Computed values

Task: estimate the HSE06 result for a vacancy of Hf in HfSiO4 (space group I41/amd) (charge -3, spin 1/2, about Cs symmetry, nucleus: O with 1 Si at 1.69 Å and 1 Hf at 2.35 Å, with the most spin) (remark: this charge is never the stable one).
Answer: integrated p spin density inside the atomic PAW sphere 0.696 electrons

Task: estimate the HSE06 result for Al on Ti's site next to a vacancy of O in anatase TiO2 (space group I41/amd) (charge +2, spin 1/2, about C1 symmetry, nucleus: O with 3 Ti at 2.05 to 2.23 Å, with the most spin) (remark: the defect's images may have set the spin's place).
Answer: integrated p spin density inside the atomic PAW sphere 0.701 electrons

Q: What does HSE06 give for C on O's site next to Si on Hf's site in monoclinic HfO2 (space group P21/c) (charge +3, spin 1/2, on the O site with 3 Hf at a mean 2.08 Å, about C1 symmetry, nucleus: O with 1 C at 1.38 Å and 2 Hf at 2.12 to 2.19 Å, 1.38 Å from the atom with the most spin)?
A: The integrated p spin density inside the atomic PAW sphere is 0.050 electrons.

Task: estimate the HSE06 result for a vacancy of In next to interstitial H in bixbyite In2O3 (space group Ia-3) (charge -1, spin 1/2, on the In site with 6 O at a mean 2.19 Å, about C1 symmetry, nucleus: O with 3 In at 2.18 to 2.29 Å, with the most spin) (remark: this charge is never the stable one).
Answer: integrated p spin density inside the atomic PAW sphere 0.716 electrons

Task: estimate the HSE06 result for N on O's site next to interstitial H in α-quartz SiO2 (space group P3221) (charge -1, spin 1/2, about C1 symmetry, nucleus: N with 1 H at 1.08 Å and 2 Si at 1.67 Å, part of the defect, 1.08 Å from the atom with the most spin) (remark: this charge is never the stable one).
Answer: integrated p spin density inside the atomic PAW sphere 0.047 electrons

Q: What does HSE06 give for the aluminum-vacancy pair (Al$_{Zn}$–V$_{Zn}$) in monoclinic IGZO (space group P2/m) (Ga and Zn ordered in rows, charge 0, spin 1/2, about C1 symmetry, nucleus: O with 2 Ga at 1.87 to 2.17 Å and 2 Zn at 2.04 Å, 2.49 Å from the atom with the most spin) (remark: this charge is never the stable one)?
A: The integrated p spin density inside the atomic PAW sphere is 0.087 electrons.

Task: estimate the HSE06 result for the nitrogen-vacancy pair (N$_{O}$–V$_{O}$) in beta-gallium oxide (space group C2/m) (charge 0, spin 1/2, on the O site with 3 Ga at a mean 1.91 Å and the O site with 4 Ga at a mean 2.01 Å, about Cs symmetry, nucleus: N with 4 Ga at 1.91 to 1.98 Å, part of the defect, 4.16 Å from the atom with the most spin) (remark: this charge is never the stable one).
Answer: integrated p spin density inside the atomic PAW sphere 0.018 electrons

Task: estimate the HSE06 result for B on Al's site next to a vacancy of Al in wurtzite AlN (space group P63mc) (charge 0, spin 3/2, about C1 symmetry, nucleus: N with 3 Al at 1.85 Å, 3.42 Å from the atom with the most spin).
Answer: integrated p spin density inside the atomic PAW sphere 0.312 electrons